## HfTa2Al4 (No. 139)
MS-B86bl results
volume: 17.3 Å³ per atom

## CdSn2As2 (R-3m)
SevenNet-0 (machine-learned potential) results
bulk modulus B: 41 GPa

## Ir4Cu3 (No. 146)
optB86b-vdW results
density of electronic states g(E) within roughly 0.2 eV on either side of the Fermi level: 0.993 states/eV per atom

## PbGeSTe (No. 8)
PBEsol results
D_calc: 7.046 g/cm³
mean nearest-neighbor separation: 2.744 Å
cell parameter a: 7.296 Å
unit-cell edge length b: 4.156 Å
lattice parameter c: 13.89 Å
lattice angle β of the conventional cell: 100.4 degrees

## MoPd6Al (P4/mmm)
HSE06 results
magnetization M: 0.21 μ_B/atom

## SrZrP2O8 (No. 12)
PBEsol results
remark: without LO-TO splitting
highest Γ-point phonon frequency: 1180 cm^-1

## Rh2AgCu3 (P4/mmm)
r²SCAN results
magnetization M: 0.27 μ_B/atom

## Ba2CaSr3F6 (No. 12)
rev-vdW-DF2 results
density of electronic states g(E) within roughly 0.4 eV on either side of the Fermi level: 0.452 states/eV per atom